At the r²SCAN level, the 13 O atoms (those within 4 Å of the defect) at an O vacancy (charge 0; the missing O was bonded to 3 In and 1 Ga; nearest metals Ga at 1.7 Å, In at 1.9 Å, In at 2.4 Å, In at 2.9 Å and In at 3.5 Å) in amorphous multicomponent oxide with In, Ga and Zn cations in a mole ratio of 10:1:1 (remark: not checked against measurements; a learned potential made the glass) shows a site-averaged initial-state O 1s CLBE shift relative to the same sites without the defect of 0.02 eV.